Simulation summary

PET-OMAD-S (machine-learned potential) gives the point defect Sc_Ca in SrCaRh2Ge2 (P4mm) (1 of 4 replaced) a substitutional energy of -0.1 eV. r2SCAN+D3(BJ) predicts that ordered TiIn0.5Ga0.5(110) surface (P4/mmm) (4.1 Å slab) has a surface energy γ of 1.8 J/m². vdW-DF gives the point defect Ge_Si (4-fold site) in La2Pt4InSi3 (C222) (1 of 9 replaced) a N(E) within ~0.4 eV of EF of 0.516 states/eV per atom. PBEsol gives Hf2NbC3(10-10) surface (P-3m1) (11.1 Å slab) a computed band-gap energy of 0.0 eV. HSE06 gives the point defect Se_O in scheelite-type yttrium vanadate (1 of 16 replaced) a lattice parameter a of 5.123 Å, a unit-cell parameter c of 11.48 Å, a mean shortest interatomic distance from the doping site of 2.278 Å and a ΔV/V (per-atom volumes) of 6.720 %. HSE06 predicts that Ta substituting for Nb (site 3 of 3) in Nb3Si5C8 (P3m1) (16.7% Ta) has a N(E) within ~0.4 eV of EF of 0.243 states/eV per atom. PET-OMat-S (machine-learned potential) gives Ag substituting for Si in Si (Ia-3) (1 in 64) a substitutional energy of 1.3 eV. r2SCAN+rVV10 predicts that the (100) surface of GaAl4As4Sb (I-4m2) (6.1 Å film) has an electron affinity χ of 5.0 eV. PBEsol predicts that RhNiCu2 (R-3m) has a frequency of the lowest Γ-point optical mode (negative values denote imaginary frequencies) of 85.33 1/cm. MACE-MPA-0+D3(BJ) (machine-learned potential) predicts that a (110) slab of mercury difluoride (HgF2) (Fm-3m) (3.9 Å slab) has a surface energy γ of 0.5 J/m². r2SCAN predicts that the point defect Pb_Al in BaZn3Al4 (P4/mmm) (1 of 16 replaced) has a substitutional energy of 0.4 eV. HSE06 predicts that the point defect Se_Sb (site 2 of 4) in GaAl2PSb2 (P1) (1 of 8 replaced) has a computed largest gap near EF of 1.075 eV and a computed electronic gap between occupied and empty levels of 0.000 eV. r2SCAN gives CsInBr2 (C2/c) a computed band-gap energy of 2.6 eV. r2SCAN predicts that MgPb2S2Se (P3m1) has an enthalpy of formation of -0.9 eV atom⁻¹. HSE06 gives a film, in (110) orientation, of RuPtNi2Al2 (~8 Å thick, outermost Al replaced by Cu) a computed band-gap energy of 0.0 eV. HSE06 gives the (100) surface of RhPd5 (Cmmm) (7.7 Å film) an E_vac − EF of 5.1 eV.